DFT results

[r²SCAN] orthorhombic ScCr2S4 (space group Imma, orthorhombic): plasma frequency = 1.42 eV, rms Fermi velocity = 1.93 ×10⁵ m/s, resistivity times mean free path = 51.8 ×10⁻¹⁶ Ω m², lowest plasma frequency = 0.92 eV, highest plasma frequency = 2.04 eV, resistivity times mean free path along best axis = 28.5 ×10⁻¹⁶ Ω m²
[HSE] cubic K3BiSe3 (space group P213, cubic): calculated least direct gap = 2.88 eV, calculated band gap with spin-orbit coupling = 2.46 eV, calculated least direct gap with spin-orbit coupling = 2.47 eV
[r²SCAN] YScAs2 (space group R-3m): field gradient Vzz (Y) = 0.21 ×10²¹ V/m², field gradient's asymmetry (Y) = 0.00, field gradient Vzz (Sc) = -0.03 ×10²¹ V/m², field gradient Vzz (As) = 0.13 ×10²¹ V/m², field gradient's asymmetry (As) = 0.00, quadrupole coupling size (As) = 1.01 MHz
[r²SCAN] rhombohedral ordered Sc2AgIn0.5Ga0.5 (space group R-3m, rhombohedral): resistivity times mean free path along worst axis = 19.2 ×10⁻¹⁶ Ω m²
[r2SCAN+rVV10] monoclinic HgBiSb (space group C2/m, monoclinic): interband ε2 (3 eV) = 3.3, interband ε2 (5 eV) = 3.1
[r²SCAN] orthorhombic Ba2Pd2Zn (space group Immm, orthorhombic): states at the Fermi level = 0.69 per eV per atom
[r²SCAN] orthorhombic ScPd4Pt (space group Cmmm, orthorhombic): wavelength (dip in reflectance) = 600 nm, reflectance (dip in reflectance) = 53 %
[r²SCAN] trigonal Li3Nb6O11 (space group P-3m1, trigonal): states at the Fermi level = 0.037 per eV per atom
[r²SCAN] trigonal Ta3MoMn8 (space group P3m1, trigonal): mean Bader charge (Ta) = 0.65 e, mean Bader charge (Mo) = -0.08 e, mean Bader charge (Mn) = -0.23 e
[r2SCAN+SOC] rhombohedral CrMn4Co10Si5 (space group R-3m, rhombohedral): magnetic anisotropy constant = -0.063 MJ/m³, magnetic anisotropy energy = -0.0057 meV per magnetic atom, spin magnetisation = 1.28 T
[r²SCAN] trigonal CaLaNpO6 (space group P-31c, trigonal): calculated band gap = 1.34 eV
[r²SCAN] low-temperature phase MnBi (space group P63/mmc, hexagonal): absorption of a small sphere in water (400 to 700 nm) = 19 μm²/μm³, absorption of a small sphere in water (700 to 1350 nm) = 7.6 μm²/μm³
[r²SCAN] rhombohedral CaMgAg2 (space group R-3m, rhombohedral): formation energy = -0.22 eV per atom
[r²SCAN] olivine-type NaTmGeO4: hole mass (along b) = 1.5 m_e, hole mass (along c) = 5.1 m_e
[r²SCAN] trigonal ordered Sr0.5Ca0.5PdAs (space group P-3m1, trigonal): reflectance (450 nm) = 39 %, reflectance (550 nm) = 45 %, reflectance (633 nm) = 37 %, reflectance (650 nm) = 34 %
[r²SCAN] orthorhombic SrCa6Mg (space group Amm2, orthorhombic): formation energy = 0.02 eV per atom
[r2SCAN+rVV10] trigonal Mn2IrTe6 (space group P-31m, trigonal): states at the Fermi level per eV per atom of its element (Mn 3d) = 0.11, states at the Fermi level per eV per atom of its element (Ir 5d) = 0.17, states at the Fermi level per eV per atom of its element (Te 5s) = 0.005, states at the Fermi level per eV per atom of its element (Te 5p) = 0.32
[r2SCAN+U] triclinic V2OF5 (space group P1, triclinic): bulk modulus = 28 GPa
[r2SCAN+rVV10] tetragonal FrK3H4 (space group I4/mmm, tetragonal): distance to the next valence band = 0.08 eV
[r²SCAN] tetragonal V2FeNiIr2Al2 (space group P-4m2, tetragonal): mean Bader charge (V) = 1.18 e, mean Bader charge (Fe) = -0.32 e, mean Bader charge (Ni) = -0.58 e, mean Bader charge (Ir) = -2.76 e, mean Bader charge (Al) = 2.03 e
[r²SCAN] TiRh6In5 (space group Cmmm): nearest neighbours (Rh–In) = 2.71 Å, nearest neighbours (Ti–Rh) = 2.71 Å
[r²SCAN] tetragonal CaRh2Zn9 (space group I41/amd, tetragonal): unscreened plasma energy of free electrons = 3.74 eV, least unscreened plasma energy over polarisations = 3.63 eV, lowest plasmon = 12.67 eV, plasmonic quality −ε1/ε2 at 633 nm = 0.54, sunlight absorbed by an opaque piece = 31 %, daylight through a 10 nm film = 25 %
[r2SCAN+U+rVV10] triclinic KTi2Br8 (space group P-1, triclinic): electron mass (at 5° from b) = 5.3 m_e, electron mass (at 6° from the normal to the bc plane) = 16 m_e
[r²SCAN] cubic TaNbMnFe (space group F-43m, cubic): mean Bader basin volume (Ta) = 15.0 Å³, mean Bader basin volume (Nb) = 14.0 Å³, mean Bader basin volume (Mn) = 14.2 Å³, mean Bader basin volume (Fe) = 13.9 Å³